Calculated properties

Within r2SCAN+rVV10, clean RuAl(110) with adsorbed MoCl5 (1.00 intact molecules per nm²) (remark: at best metastable, as a reacted form is lower in r2SCAN+rVV10) is found to have a Bader charge on the adsorbate (net, positive for electron loss) of -1.18 e, a Φ(with adsorbate) − Φ(without adsorbate) of 1.06 eV and an absolute value of the Hirshfeld magnetic moment on the adsorbate of 1.65 Bohr magnetons.

Within rev-vdW-DF2, AlH3Cl/W(110) is found to have a Bader charge on the adsorbate (net) of -0.46 e, a work function shift on adsorption at 1 adsorbate per 1.14 nm² of 0.49 eV and a maximum harmonic vibrational wavenumber of the adsorbate of 1614 1/cm.

Within rev-vdW-DF2, SiI2OC(CH3)(CHC(CH3)(O)) adsorbed on Ru/Si-terminated CsCl-type RuSi(110) is found to have a Bader charge on the adsorbate (net) of -0.24 e, a work function shift on adsorption at 1 adsorbate per 1.7 nm² of -0.60 eV and a maximum harmonic vibrational wavenumber of the adsorbate of 3059 1/cm.

Within r2SCAN+rVV10, O3 adsorbed on Ge(100)-(2×1), with one OH and one H on each dimer, and every OH on the same side of the row (coverage 0.78 per nm², intact) (remark: at best metastable, as a reacted form is lower in r2SCAN+rVV10; a bond of the surface opens) is found to have a Bader charge on the adsorbate (net, positive for electron loss) of -1.36 e and a ΔE_vac on adsorption of 0.29 eV.

Within rev-vdW-DF2, H2 on CH2CHCHCH2-precovered Ru(0001) (2.0 CH2CHCHCH2/nm²) (surface cell area 1.02 nm²) (remark: an adsorbed state may be short-lived) is found to have a Bader charge on the adsorbate (net) of -0.10 e, a change in surface work function after adsorption of -0.10 eV and a maximum harmonic vibrational wavenumber of the adsorbate of 2057 1/cm.

Within r2SCAN+rVV10, OH adsorbed on α-cristobalite SiO2(101) with 4.9 single silanols per nm² (coverage 0.61 per nm², intact) is found to have a Bader charge on the adsorbate (net, positive for electron loss) of -0.02 e, a ΔE_vac on adsorption of -0.07 eV and an absolute value of the Hirshfeld magnetic moment on the adsorbate of 0.95 Bohr magnetons.

adsorbed C2H2 on bare Rh(111) (1.01 intact molecules per nm²) was studied in r2SCAN+rVV10 (remark: some Bader basins are ill defined), where its Bader charge on the adsorbate (net, positive for electron loss) equals -0.32 e.

Within rev-vdW-DF2, CH2N(CH2)CHC/δ-Ni2Si(100) (Ni-terminated, axes b < a < c) is found to have a Bader charge on the adsorbate (net) of -1.04 e, a work function shift on adsorption at 1 adsorbate per 1.05 nm² of -0.50 eV and a maximum harmonic vibrational wavenumber of the adsorbate of 3062 1/cm.